## Co2 Ge4 Lu1 Y1 (#51)
DFT (r2SCAN) results
ΔEf: -0.56 eV per atom

## Al3 Li3 S2 Se4 (#33)
r2SCANh results
ΔEf: -1.37 eV per atom

## LiHfZrN3 (R-3m)
DFT (r2SCAN) results
mean atomic volume: 11.3 Å^3/atom

## FeVO3(OH) (Cc)
hybrid DFT (HSE06) results
calculated VBM–CBM gap: 2.72 eV